First-principles data

| Crystal | System | Functional | Remark | Electron-impact ionization rate coefficient (Maxwellian electrons, kT = 2 eV) [m³/s] | Electron-impact ionization rate coefficient (Maxwellian electrons, kT = 3 eV) [m³/s] | Electron-impact ionization rate coefficient (Maxwellian electrons, kT = 5 eV) [m³/s] | Electron-impact ionization rate coefficient (Maxwellian electrons, kT = 10 eV) [m³/s] |
|---|---|---|---|---|---|---|---|
| gaseous ZnH(NHtBu) | name: (tert-butylamido)hydridozinc | binary-encounter-Bethe (BEB) theory on Hartree-Fock orbitals with an ωB97M-V threshold | not checked against measurements | 4.9e-16 | 3.4e-15 | 2.1e-14 | 1.1e-13 |